First-principles data

Formula & System & Functional & Remark & Result \\
\hline
Si-I & substitutional Te dopant, charge state +1, 1 unpaired electron, free-carrier scattering neglected & PBEsol (partly with r²SCAN force constants) + T-matrix and Boltzmann transport & the same calculation in r2SCAN missed its lab check on dopants that give free carriers; leaves out scattering by the defect's spin or reorientation; from a small supercell, whose images affect the defect strongly; sensitive to a small gap between the defect's levels & threshold defect concentration (lowering the lattice thermal conductivity at 300 K by 10%) 2.4e+18 cm⁻³; threshold defect concentration (lowering the lattice thermal conductivity at 300 K by 50%) 5.8e+19 cm⁻³ \\
amorphous InGaZnO4 & Ga atom (bonded to 4 O; 2.57 Å from the defect) at an O vacancy (charge +2; the missing O was bonded to 2 In and 1 Ga; nearest metals Ga at 2.1 Å, In at 2.5 Å, In at 2.5 Å, Ga at 2.6 Å and Ga at 3.3 Å) & r2SCAN meta-GGA & not checked against measurements; a learned potential made the glass; without the cell's charged background, about 0.2 eV higher per unit of positive charge; with the core hole its sign may differ & initial-state Ga 1s binding-energy shift (relative to its element's mean in the defect-free film) 0.05 eV; initial-state Ga 1s binding-energy shift (relative to the same atom without the defect) 0.22 eV \\
hydrogen interstitial (H_i) in amorphous Sn-Zn oxide with Sn:Zn = 1:2 & H bound to a pair of Zn atoms at distances of 1.71 and 1.72 Å, q = -1, no O closer to H than the one at 2.60 Å & r2SCAN meta-GGA & a learned potential made the glass; this method's wavenumbers just missed their lab check & highest harmonic wavenumber of H 1566 cm-1; Bader charge of H -0.45 e \\
gas-phase reaction VBr → V + Br & - & a collision-limit estimate on ωB97M(2)//PBE0-D3(BJ) & not checked against measurements; a ground state's spin is unsure & log10 of an upper bound on the high-pressure rate constant in s⁻¹ (200 °C) -24.8; log10 of an upper bound on the high-pressure rate constant in s⁻¹ (300 °C) -17.9; log10 of an upper bound on the high-pressure rate constant in s⁻¹ (400 °C) -13.1 \\